Calculations on the gas-phase dissociative electron attachment e⁻ + BMe2I → BMeI + CH3⁻ with PBE0-D3(BJ)//ωB97X-D3(BJ) (remark: not checked against measurements) yield a thermochemical threshold energy at 0 K of 4.40 eV.
Calculations on tetragonal (P42/nmc) Hf0.5Zr0.5O2 with Sr on 3.12% of the cation sites and compensating vacancies on 1.56% of the O sites (stress-free, one quasi-random Zr16Hf15SrO63 cell) with r2SCAN+rVV10 (remark: not checked against measurements; the tetragonal cell is distorted, and is tetragonal only on average; the atoms moved further after the cell was relaxed, which leaves some stress) yield a Hill bulk modulus of 181 GPa and a Hill shear modulus of 50 GPa.
With LC-ωPBE-D3(BJ)/SMD//B3LYP-D4, we obtain for the aqueous cleavage of the Sn-O bond of Sn(OH)3-OIn(OH)2(H2O) (a cluster model of an oxide of In, Ga, Zn or Sn, such as IGZO or ITO) by H2O2 (keeping its O-O bond) (microsolvated by 3 extra waters, 1 mol/L etchant, metal binds the entering ligand first) (remark: this method missed its lab check; in ωB97M-V/SMD it lies below a neighboring minimum, so is no barrier from that side; includes the metal's uptake of water; the metal may hold too few waters; forms with a further bridge, which can be much lower, were left out) a Gibbs energy of the second transition state relative to the separated reactants (H transfer, 25 °C) of -87.1 kJ/mol.
With r2SCAN+rVV10, we obtain for the reaction N-H* + AlMe2(OiPr) → N-AlMe(OiPr)* + CH4 (AlMe2(OiPr) = isopropoxodimethylaluminium) on amorphous Si3N4 film surface with NH2 and NH site densities of 4.3 and 4.3 nm⁻², respectively (simulation cell cross-section 1.16 nm²) (remark: one patch of a glass that a learned potential made; the slab has a lower form) a Bader charge of the reacting Al atom at the transition state of 2.48 e and a Bader charge of the reacting C atom at the transition state of -0.61 e.
Calculations on polar Pca2₁ Hf0.5Zr0.5O2 with cation-site V and anion-site N fractions of 6.25% and 3.12% respectively (σ = 0, Hf15Zr15V2O62N2 SQS (one configuration), monodomain, direction 1 = longest axis, direction 3 = +P defined from the fluorite structure) with r2SCAN+rVV10 (remark: not checked against measurements; functionals disagree widely) yield a piezoelectric constant e33 of -1.69 C/m².
Calculations on the recoil ejection of As from the surface of bare (110)-oriented GaAs surface (single trajectory, topmost As bonded to 3 Ga atoms of the slab and given 7.916 eV of kinetic energy along the outward normal, 1.35 nm² supercell, T = 0 K) with r2SCAN molecular dynamics yield a force pulling the As back (at 13.18 fs) of 2.81 eV/Å, a force pulling the As back (at 24.25 fs) of 3.60 eV/Å, a force pulling the As back (at 39.73 fs) of 3.14 eV/Å, a force pulling the As back (at 58.73 fs) of 2.57 eV/Å, a force pulling the As back (at 81.86 fs) of 1.67 eV/Å and a force pulling the As back (at 109.38 fs) of 0.94 eV/Å.
With r2SCAN+rVV10, we obtain for Zn-doped, O-deficient anatase TiO2 (1 Zn_Ti + 1 V_O in 8 f.u.) (lowest in energy of the arrangements tried, relaxed to σij = 0, Cm space group) (remark: not checked against measurements) a share of O in the valence band edge of 0.88, a share of Zn in the valence band edge of 0.08, a share of Ti in the valence band edge of 0.05 and a share of Ti in the conduction band edge of 0.97.
Calculations on the gas-phase dissociative ionization e⁻ + Co(MeCp)(CO)2 → Co(CO)2 + MeCp⁺ + 2 e⁻ with B2GP-PLYP-D3(BJ)//ωB97X-D3(BJ) (remark: not checked against measurements; spin-contaminated; a ground state's spin is unsure) yield a thermochemical threshold energy at 0 K of 11.74 eV.
With transition-state theory with Eckart tunneling on CCSD(T)//ωB97X-D3(BJ), we obtain for the formation of Mo(NH2O)(OH)I2 from MoO2I2 and NH3 via gas-phase addition (remark: not checked against measurements; part of the path wasn't followed, so the barrier may be higher; needs a change of spin, so may be far slower; may be far slower at low pressure; its basis overbinds saddles with such heavy atoms, so the barrier is probably too low) a log10 of the rate constant in cm³ molecule⁻¹ s⁻¹ (100 °C, triplet path, high-pressure limit) of -58.7, a log10 of the rate constant in cm³ molecule⁻¹ s⁻¹ (200 °C, triplet path, high-pressure limit) of -49.2, a log10 of the rate constant in cm³ molecule⁻¹ s⁻¹ (300 °C, triplet path, high-pressure limit) of -42.9 and a log10 of the rate constant in cm³ molecule⁻¹ s⁻¹ (400 °C, triplet path, high-pressure limit) of -38.5.
Calculations on monoclinic HfO2, space group P21/c, doped with strontium (3.12% of cation sites) and containing 1.56% compensating oxygen vacancies (on a (001) polar-phase template at +2% epitaxial strain, in its own energetically favored orientation, one Hf31SrO63 quasirandom configuration) with r2SCAN+rVV10 yield a volume per cation site of 34.64 Å³ and a mean in-plane stress (positive if tensile) of -0.5 GPa.
With PBEsol + Landauer transport, we obtain for the C interstitial at a (131) twin boundary in C54-phase TiSi2 (areal solute density 1.37 atoms/nm², lattice parameters ordered a < b < c) (remark: the same calculation in r2SCAN missed its lab check on pure metals' clean boundaries; may not be converged) a specific resistance added to the clean boundary's of -0.24 fΩ m², a specific resistance of 1.68 fΩ m², a mean electron reflection probability of 51.1 % and a Landauer conductance per area of 0.3045 ×10¹⁵ S/m².
With ωB97X-D3(BJ), we obtain for gaseous MoCl(NMe2)⁺ (quartet, cation of: chloro(dimethylamido)molybdenum) a Mo-Cl distance of 2.211 Å, a Mo-N distance of 1.823 Å and a Cl-Mo-N angle of 127 degrees.
Calculations on a Zn atom (bonded to 4 O; 3.28 Å from the defect) at interstitial H (charge -1; as a hydroxyl; nearest metals In at 2.5 Å, Zn at 2.7 Å, In at 2.8 Å, In at 2.8 Å and In at 3.1 Å) in amorphous oxide with a metal composition of In:Ga:Zn = 2:1:3 with LAK on r2SCAN geometries (remark: such values missed their lab check; a learned potential made the glass; it may ionize in a larger cell; metals trap two of the electrons, and in HSE06 such forms are almost never as stable as charge +1; includes a lasting rearrangement of the glass) yield a quadrupole coupling C_Q of ⁶⁷Zn of -21.9 MHz.
With rev-vdW-DF2, we obtain for H diffusion into the Si-terminated IrSi(011) surface (axes b < a < c, the most weakly bound atom of an adsorbed layer of 10.2 H atoms/nm² (8 per cell), with the others left on the surface, from its most stable site up to 2.15 Å deep to that 2.15 to 4.3 Å deep) (remark: not checked against measurements; a whole plane shifted sideways, so it may depend on the slab's size) an overall barrier (without zero-point energy) of 0.47 eV, a zero-point correction to the barrier of 0.03 eV and a rate prefactor (300 °C) of 8.1e+12 s⁻¹.
Calculations on ZrO2:La,Gd (P21/c monoclinic), La on 6.25% and Gd on 6.25% of cation sites, compensating vacancies on 3.12% of O sites (relaxed lattice parameters and positions (zero stress), one Zr28La2Gd2O62 SQS, no configurational averaging) with HSE06 on r2SCAN+rVV10 geometries (remark: not checked against measurements; the polar phase is strongly distorted) yield an energy relative to the polar Pca21 phase of -23.6 meV per formula unit.
With harmonic transition-state theory on RPBE//rev-vdW-DF2, we obtain for the reaction SiH2* → SiH* + H* on Co(0001) (remark: no saddle was found on the path) a log10 of the forward rate constant in s⁻¹ (200 °C) of 10.1, a log10 of the forward rate constant in s⁻¹ (300 °C) of 10.8, a log10 of the forward rate constant in s⁻¹ (400 °C) of 11.3 and a log10 of the backward rate constant in s⁻¹ (300 °C, per site at unit coverages) of 9.2.
With ωB97M-V//ωB97X-D3(BJ), we obtain for the gas-phase reaction CoCl(NH2)⁻ → Co(NH2)⁻ + Cl (remark: not checked against measurements) a dissociation energy at 0 K of 5.33 eV.
With PBE0-D3(BJ) on r2SCAN+rVV10 geometries, we obtain for one CH4 molecule in organosilicate glass (SiCOH) with one methyl group to each Si (modelled as Si22C22O33H66) (remark: not checked against measurements; the glass is a bond-switching model; in some cells what the saddle joins is unconfirmed, or the top is approximate, as no saddle converged, or the gas only turns or shifts at the saddle, or a lower path may be missing, or one of the path's saddles is unconfirmed, so the barrier may be too low) a barrier to permeation (highest point of the easiest path through the glass, relative to the free gas, median over 5 cells) of 0.29 eV and a barrier to diffusion (highest point of the easiest path through the glass, relative to the lowest site, median over 5 cells) of 0.56 eV.
With rev-vdW-DF2, we obtain for the elementary step *EtCp → *cyclo[C(CH2CH2)CHCHCHCH] + *H over Ru(10-11) (remark: not checked against measurements) a reaction energy (each species adsorbed separately) of -0.31 eV.
With ωB97M-V/SMD//B3LYP-D4, we obtain for the third transition state in the aqueous cleavage of the B-N bond of B(OH)2-NHBH2 (a cluster model of boron nitride) by HF2⁻ (3 further explicit waters, etchant at 1 mol/L, associative path; at this point: B-N breaks) a B-N Wiberg bond order (bond to the leaving group) of 0.36, an intrinsic atomic orbital charge on the central B of 0.96 e and an intrinsic atomic orbital charge on the leaving N of -0.78 e.
With r2SCAN+rVV10, we obtain for one Au atom on free-standing monolayer 1H-MoS2 with a 21.8° tilt boundary of pentagons and heptagons, with S-S bonds (remark: this method missed its lab check) a binding energy (at its deepest site, against the free atom, positive if bound) of 1.91 eV, an energy relative to the free atom (at the transition state for passing through) of -0.74 eV, an energy relative to bulk Au (at its deepest site) of 1.90 eV, an energy relative to bulk Au (at the transition state for passing through) of 3.07 eV, an energy relative to an adatom on the pristine sheet (at its deepest site) of -0.87 eV and an energy relative to an adatom on the pristine sheet (at the transition state for passing through) of 0.30 eV.
With B2GP-PLYP-D3(BJ)//ωB97X-D3(BJ), we obtain for gaseous WF (name: tungsten monofluoride) (remark: not checked against measurements; includes a large, rough spin-orbit shift) a vertical ionization energy of 8.14 eV and an adiabatic ionization energy of 7.93 eV.
Calculations on interstitial hydrogen in amorphous indium gallium zinc oxide (In:Ga:Zn = 2:3:1) (mean value over the sites) with HISS (remark: a learned potential made the glass; leaves out levels buried in the valence band, so may be too shallow) yield a filled Kohn-Sham level of H relative to the conduction band minimum (charge -1) of -3.01 eV.
With ωB97M-V/SMD//B3LYP-D4, we obtain for the initial intermediate in aqueous-phase Si–N bond breaking by H3PO4 in the Si(CH3)2(NH2)–NHSiH3 cluster model of SiCN (3 further explicit waters, etchant at 1 mol/L, associative path; at this point: adduct) a Si-N Wiberg bond order (bond to the leaving group) of 0.76, an intrinsic atomic orbital charge on the central Si of 1.57 e, an intrinsic atomic orbital charge on the leaving N of -1.14 e and a Si-O Wiberg bond order (new bond) of 0.44.